First-principles data

GaN (hexagonal, P63mc) with 2.78% Ti occupancy on the Ga site (1.2×10²¹ cm⁻³), neutral dopants repeated periodically, r2SCAN lattice constants of the undoped host, site symmetry m (C_s), SOC neglected by r²SCAN (remark: not checked against measurements; another form is close in energy, and other methods may prefer it; dopant states pin the Fermi level, so the carrier count is an estimate) -> dopant scattering potential for electrons (rms matrix element times cell volume, between states 0.61 Å⁻¹ apart and 1.21 eV from the band edge) 34 eV Å³
α-phase Ga₂O₃ (space group R-3c) with 6.25% of the Ga atoms replaced by Nb (2.6×10²¹ cm⁻³), periodically repeated neutral dopants, lattice constants fixed at the undoped r2SCAN values, no SOC by r²SCAN (remark: not checked against measurements; dopant states pin the Fermi level, so the carrier count is an estimate) -> dopant scattering potential for electrons (rms matrix element times cell volume, between states 0.86 Å⁻¹ apart and 1.91 eV from the band edge) 16 eV Å³